OH⁻-induced rupture of the Si–Cl bond of SiH3-Cl in aqueous media, 3 additional explicit water molecules, 1 M etchant, direct pathway without adduct formation by r2SCAN-D4/SMD//B3LYP-D4 (remark: this method missed its lab check; no saddle was found, so a constrained structure stands in for it; in ωB97M-V/SMD it lies below a neighboring minimum, so is no barrier from that side) -> activation free energy with respect to the isolated reactants at 25 °C (Si–Cl scission with Si–O formation and H transfer) 29.4 kJ/mol
the aqueous oxidation of the Ge-Ge bond of GeH(GeH3)(SiH3)-GeH3 (a cluster model of SiGe) by peracetic acid, 3 further explicit waters, etchant at 1 mol/L, one-step oxidation by ωB97M-V/C-PCM//B3LYP-D4 (remark: this method missed its lab check; probably too high, as this functional overestimates saddles with a long O-O bond) -> Gibbs energy of the transition state relative to the separated reactants (2 Ge-O bonds form, Ge-Ge breaks and O-O breaks, 25 °C) 166.6 kJ/mol
aqueous reaction in which H2O2 oxidizes the germanium cluster model GeH(GeH3)2-H at its Ge–H bond, no further explicit waters, etchant at 1 mol/L, one-step oxidation by LC-ωPBE-D3(BJ)/SMD//B3LYP-D4 (remark: this method missed its lab check; a closed shell was kept, though an open one is lower) -> Gibbs energy of the transition state relative to the separated reactants (Ge-O forms, H-O forms, Ge-H breaks, O-O breaks and H transfer, 25 °C) 186.7 kJ/mol
the aqueous cleavage of the Si-F bond of Si(SiH3)3-F (a cluster model of silicon after a halogen's etch) by acid hydrolysis with H3O⁺, 1 further explicit water, etchant at 1 mol/L, direct path with no adduct by DLPNO-CCSD(T)/CBS//B3LYP-D4 plus ωB97M-V/SMD solvation (remark: this method missed its lab check; no saddle was found, so a constrained structure stands in for it; with so few waters the separated reactants lie too high, so the etchant seems too reactive) -> activation free energy with respect to the isolated reactants at 25 °C (Si–F scission with Si–O formation and H transfer) 104.9 kJ/mol